DFT results

- Sr₂CaBN₃ (P4/mmm): HSE lattice constant a 3.704 Å, lattice constant c 8.446 Å, density 3.842 g/cm³, mean distance to the nearest neighbour 1.975 Å, shortest distance between two atoms 1.344 Å